DFT results

SiH3Cl(ad) → SiH3(ad) + Cl(ad) on Ni/Si-terminated NiSi(111) precovered with PF3 at 2.6 × 10¹⁴ cm⁻² (slab area 1.16 × 10⁻¹⁴ cm² per cell) was studied in rev-vdW-DF2 (remark: not checked against measurements; an adsorbed state may be short-lived), where its ΔE_rxn (species adsorbed separately) equals -1.43 eV. Within RPBE//rev-vdW-DF2, AlH(CH3)2I* dissociating to AlH(CH3)2* + I* on Al/Cu-terminated η2-CuAl(001) (b < c < a) (remark: this method puts whole depositions too far uphill) is found to have a ΔE_rxn (species adsorbed separately) of -0.06 eV. Within RPBE//rev-vdW-DF2, the reaction CH3CH2I* → C2H5* + I* on Ru(0001) precovered with 1.9 chd per nm² (1.59 nm² cell, chd: 1,3-cyclohexadiene) (remark: not checked against measurements) is found to have a ΔE_rxn (species adsorbed separately) of -1.18 eV. The ligand transfer F* + Zn(acac)2 → acac* + ZnF(acac), which hands acac to the added Al atom (originally bonded to 5 F) on α-AlF3(01-12) with one extra AlF3 formula unit (periodic surface cell, 1.92 nm² in area) was studied in RPBE//r2SCAN+rVV10 (remark: not checked against measurements; the product has a lower form), where its reaction energy from the most stable bound state found to the separated products equals 0.76 eV. Within r2SCAN+rVV10, the reaction C5H5* + H* → CpH (ligand's removal by adsorbed hydrogen; following CpH → C5H5* + H*) on pristine Al(111) surface (slab model with a 1.10 nm² lateral cell) (remark: not checked against measurements) is found to have a reaction energy to the separated products of 0.40 eV, a ΔE_r to the adsorbed product state, prior to desorption of -0.31 eV and a ΔE_des of the gaseous product of 0.71 eV. the reaction SiH2I2* → SiHI2* + H* on Ru/Si-terminated CsCl-type RuSi(110) precovered with 2.1 tmm per nm² (0.97 nm² cell, tmm: trimethylenemethane) was studied in r2SCAN+rVV10//rev-vdW-DF2 (remark: not checked against measurements; the surface itself rearranges; the layer rearranges into a higher form than its reference, and a lower one may exist; it may split as it lands), where its ΔE_rxn (species adsorbed separately) equals -1.08 eV. Al(N(CH3)2)F* ⟶ Al(N(CH3)2)* + F* over the Al termination of D023-type ZrAl3(110) was studied in RPBE//rev-vdW-DF2 (remark: this method puts whole depositions too far uphill), where its ΔE_rxn (species adsorbed separately) equals 0.50 eV. N2* cracking to 2 atomic N* on a RuAl(110) slab with an Al/Ru mixed termination was studied in optB88-vdW//rev-vdW-DF2 (remark: not checked against measurements), where its ΔE_rxn (species adsorbed separately) equals -0.81 eV. Within rev-vdW-DF2, CH4* dissociation to CH3* + H* on the Al/Ir termination of IrAl(110), CH3-precovered at 7.8 nm⁻² (slab area 1.02 × 10⁻¹⁴ cm² per cell) (remark: not checked against measurements) is found to have a ΔE_rxn (species adsorbed separately) of 1.23 eV. Within optB88-vdW//rev-vdW-DF2, HCOOH(ad) → COOH(ad) + H(ad) on EtCp/Rh(211) (EtCp precoverage 1.7 × 10¹⁴ cm⁻²) (slab area 1.78 × 10⁻¹⁴ cm² per cell) (remark: not checked against measurements) is found to have a ΔE_rxn (species adsorbed separately) of -0.60 eV. Within RPBE//rev-vdW-DF2, the reaction HF* → F* + H* on Al-terminated Al3Ti(110) precovered with 15.0 F per nm² (1.4 nm² cell) (remark: not checked against measurements; the surface itself rearranges; the layer rearranges into a lower form than its reference; the layer rearranges into a higher form than its reference, and a lower one may exist; an adsorbed state may be short-lived; the layer has a lower arrangement that the search missed; may include a further rebuilding of the surface) is found to have a ΔE_rxn (species adsorbed separately) of -1.11 eV. Within r2SCAN+rVV10//rev-vdW-DF2, the reaction CO* → C* + O* on Mo(110) precovered with 2.3 acac per nm² (1.75 nm² cell, acac: acetylacetonate) (remark: not checked against measurements; the layer has a lower arrangement that the search missed) is found to have a ΔE_rxn (species adsorbed separately) of -2.05 eV.